Calculations on the (010) surface of ZrNbSi in Pnma (3.6 Å film) with r²SCAN yield an average nearest-neighbor distance ⟨dNN⟩ of 2.592 Å, a slab thickness d between the centres of the outermost atoms of 1.792 Å and a minimum atomic pair distance r_min of 2.561 Å.

Calculations on a 2D sheet of NiMnSTe in R3m, rhombohedral (number of layers: 1) with r2SCAN+rVV10 (remark: doubtful) yield an average nearest-neighbor distance ⟨dNN⟩ of 2.327 Å, a geometric thickness (center to center of the outermost atoms) of 3.259 Å and a lattice parameter a of 3.882 Å.

With PBEsol, we obtain for the (11-20) surface of FeCo3Ni2 in P3m1 (7.4 Å film) an average nearest-neighbor distance ⟨dNN⟩ of 2.361 Å, a slab thickness d between the centres of the outermost atoms of 6.233 Å and a minimum atomic pair distance r_min of 2.325 Å.

Calculations on the (110) ordered W₀.₄Mo₀.₆ surface in I4/mmm, tetragonal (d_slab = 8.9 Å) with r²SCAN yield an average nearest-neighbor distance ⟨dNN⟩ of 2.664 Å, a slab thickness d between the centres of the outermost atoms of 6.585 Å and a minimum atomic pair distance r_min of 2.650 Å.